| crystal | space group | case | theory | remark | migration volume ΔVm [Å^3] | attempt frequency from Vineyard theory [THz] | magnitude of the unstable-mode frequency at the saddle point [THz] |
|---|---|---|---|---|---|---|---|
| OsSi | Pm-3m | point defect Os_{i} | r²SCAN | not checked against measurements; a lower path may exist; uses lower magnetic states in which it wasn't relaxed | 1.3 | 2.2 | 1.9 |